r2SCAN+rVV10 run on free-standing (112) slab of tetragonal (P42/nmc) Hf0.5Zr0.5O2 with 8 cation layers, indexed on a 3.6 × 3.6 × 5.2 Å cell, Hf and Zr in alternate planes, with 1 × (O replaced by 2 F) on each face per 37 Å² cell (remark: not checked against measurements; it may have no barrier to the lower form; only metastable) finished: surface stress f along the 5.06 Å cell axis (f > 0 for tension) = -1.80 N/m, tension-positive surface stress at right angles to the cell's 5.06 Å side = 3.28 N/m, magnitude of the shear component of the surface stress along the 5.06 Å axis = 0.89 N/m